DFT results

[GGA-PBE] Zn3Sn in #59, substitutional Ga impurity at the Zn site (next to 3 Sn and 7 Zn), with 16.7% gallium: cell length a = 4.245 Å, cell parameter along the b axis = 5.448 Å, length of lattice vector c = 6.727 Å, ⟨d⟩ from the doped site to its 10 NNs = 2.898 Å, change in cell volume per atom = 2.689 %
[SCAN] Sc2Ge2Se3S2 in #164: calculated bandgap = 1.04 eV
[HSE] Al7P6As in #8, neutral Al vacancy defect (site 4 of 7), 42-site supercell (remark: doubtful): cell spin magnetic moment = 3 μB
[MACE-MPA-0 (machine-learned potential)] sodium telluride in #225, neutral native Te interstitial, supercell of 24 atoms, under tellurium-rich conditions: defect formation enthalpy ΔH_f = 1.32 eV
[GGA-PBEsol] MoNiP in #189, neutral P-on-Mo antisite, 27-site supercell: mean outward relaxation of the nearest neighbours around the defect = 0.012 Å, largest displacement of a host atom = 0.386 Å
[GGA-PBEsol] ordered Hf0.75Ti0.25O2 in #121: static dielectric constant ε_0 = 46.6
[SCAN] PtPdNi2Si3Ge in #6 (remark: doubtful: it includes the strain energy of another functional's geometry): ΔE_f = -0.58 eV per atom
[PET-OMat-S (machine-learned potential)] ordered Cd0.5Hg0.5S0.5Se0.5(11-20) slab in #160, 6.4 Å thick film: surface formation energy = 0.24 J/m^2
[MACE-MPA-0 (machine-learned potential)] ordered InGa0.5Al0.5O3 in #146: mean atomic volume = 11.0 A^3/atom
[RPBE] Ga3AsSb2 in #156, substitutional Te impurity at the Sb site (site 1 of 2), 1 in every 8 substituted (remark: doubtful: it includes the strain energy of another functional's geometry): energy of substitution = 0.05 eV
[LDA] ordered Ga0.5Al0.5P(11-20) slab in #156, 7.6 Å thick film: EA = 4.16 eV
[LDA] monoclinic zirconia(0 0 1) slab in #14, 8.0 Å thick film: EA = 3.66 eV [expt.: ZrO2 (phase not stated): electron affinity = 2.4 eV]
[PET-OMat-S (machine-learned potential)] ordered Sn0.5Si0.5Ge4C in #8: mean atomic volume = 20.1 A^3/atom
[SevenNet-0 (machine-learned potential)] indium antimonide, neutral Sb-on-In antisite, supercell of 32 atoms, under antimony-rich conditions: defect formation enthalpy ΔH_f = 0.38 eV
[HSE06@PBE] GaAl2PAs2 in Imm2: calculated E_g (direct) = 2.308 eV
[GGA-PBEsol] lithium metatitanate in #15: static dielectric constant ε_0 = 103.8 [expt.: Li2TiO3 (rock salt structure): static permittivity = 22 (ceramic, microwave frequency)]